{"formula": "CoO2Pt", "sg": "No. 166", "case": "cadmium incorporated on the cobalt sublattice, 1/7 substitution", "xc": "HSE06", "remark": "doubtful", "DOS within ~0.4 eV of EF [states/eV per atom]": 0.093}
{"formula": "ScHfN2", "sg": "P4/mmm", "case": "Ti substituting for Hf, 1 in 8", "xc": "PBEsol", "DOS within ~0.4 eV of EF [states/eV per atom]": 0.232}
{"formula": "Al3Au2Hf2IrZr", "sg": "No. 38", "case": "niobium incorporated on the zirconium sublattice, 1/4 substitution", "xc": "HSE06", "DOS within ~0.4 eV of EF [states/eV per atom]": 0.384}
{"formula": "CSi", "sg": "No. 8", "case": "boron incorporated on the carbon sublattice (site 3 of 7), dopant: B, 7.14%", "xc": "LDA", "DOS within ~0.4 eV of EF [states/eV per atom]": 0.047}
{"formula": "AlCu7Y2", "sg": "No. 115", "case": "neutral antisite copper on the aluminum sublattice, 40 atoms per supercell", "xc": "PBEsol", "DOS within ~0.4 eV of EF [states/eV per atom]": 0.513}
{"formula": "AgFe2S3", "sg": "No. 64", "case": "cadmium incorporated on the silver sublattice, 1/4 substitution", "xc": "PBEsol", "DOS within ~0.4 eV of EF [states/eV per atom]": 0.721}
{"formula": "CFe2GeSc", "sg": "No. 63", "xc": "PBEsol", "remark": "doubtful: it relaxed to a cell whose proportions differ from the given one's by over 8%", "DOS within ~0.4 eV of EF [states/eV per atom]": 0.845, "near-EF spin polarization [%]": -16.85, "polycrystalline shear modulus in the Voigt-Reuss-Hill approximation [GPa]": 68.17, "E_VRH [GPa]": 182.1, "frequency of the highest optical mode at Γ in the computed cell [1/cm]": 973.5, "maximum site-projected spin moment [Bohr magnetons]": 0.294}
{"formula": "Ga2Ni3Y", "sg": "No. 191", "xc": "HISS", "DOS within ~0.4 eV of EF [states/eV per atom]": 0.379}
{"formula": "InPbPd", "sg": "No. 46", "xc": "HSE06", "DOS within ~0.4 eV of EF [states/eV per atom]": 0.322, "polycrystalline shear modulus in the Voigt-Reuss-Hill approximation [GPa]": 30.97, "E_VRH [GPa]": 82.07, "frequency of the highest optical mode at Γ in the computed cell [1/cm]": 173.8, "mixing enthalpy with respect to I4/mcm PdIn2 and I4/mcm PdPb2 [meV/atom]": 0.059, "ν_VRH": 0.325}
{"formula": "P2PdW", "sg": "No. 194", "case": "carbon incorporated on the phosphorus sublattice, 1/16 substitution", "xc": "TM", "DOS within ~0.4 eV of EF [states/eV per atom]": 0.280}
{"formula": "1T-NbTe2", "case": "bismuth incorporated on the tellurium sublattice, dopant: Bi, 25%", "xc": "optB88-vdW", "DOS within ~0.4 eV of EF [states/eV per atom]": 0.665}
{"formula": "MnSbTe", "case": "neutral Te-on-Sb antisite in a sheet, 36-atom cell", "xc": "PBEsol", "DOS within ~0.4 eV of EF [states/eV per atom]": 0.561, "near-EF spin polarization [%]": -14.50, "total magnetization of the cell [Bohr magnetons]": 28.65, "maximum site-projected spin moment [Bohr magnetons]": 2.626}
{"formula": "Al5NiPt3", "sg": "No. 156", "case": "lead incorporated on the aluminum sublattice (site 4 of 5), 1/20 substitution", "xc": "PBEsol", "DOS within ~0.4 eV of EF [states/eV per atom]": 0.530}
{"formula": "MgCu2SnSe4", "sg": "P-42m", "case": "I substituting for Se, 6.25% I", "xc": "r2SCAN", "DOS within ~0.4 eV of EF [states/eV per atom]": 0.117}
{"formula": "BCoLaRh2", "sg": "No. 10", "case": "iron incorporated on the cobalt sublattice, 1/6 substitution", "xc": "PBEsol", "DOS within ~0.4 eV of EF [states/eV per atom]": 0.640, "near-EF spin polarization [%]": -51.81, "total magnetization of the cell [Bohr magnetons]": 5.564, "maximum site-projected spin moment [Bohr magnetons]": 1.953}
{"formula": "Ge2PdYZn", "sg": "No. 119", "xc": "BEEF-vdW", "DOS within ~0.4 eV of EF [states/eV per atom]": 0.249}